## initially clean Mo(110) with 7.2 S atoms added per nm², recoil ejection of MoS from the surface, collective kick of the MoS unit (shared ligands in) along the surface normal, outward, 10 Mo–Mo, 1 Mo–S and 3 S–Mo bonds to the surface, Mo at −1.72 Å relative to the highest atom, 0.84 nm² cell, 0 K
r2SCAN molecular dynamics results
remark: not checked against measurements
estimated outward kinetic energy of the ejected MoS after a recoil of 11.58 eV: 0.50 eV
estimated outward kinetic energy of the ejected MoS after a recoil of 14.6 eV: 3.70 eV